Simulation summary

ωB97M-V/SMD//B3LYP-D4 run on second transition state (TS2) in the mechanism by which HCl cleaves the In–N bond of In(NH2)2(NH3)-NHIn(NH2)2(NH3) (a cluster representing InN) in water, 3 further explicit waters, etchant at 1 mol/L, its parts already together, a path on which the metal first binds the new group; at this point: In-N breaks finished: In–N(leaving group) Wiberg bond index = 0.09, partial charge on the central In from IAO population analysis = 1.35 e, intrinsic atomic orbital (IAO) charge of the departing nitrogen = -1.05 e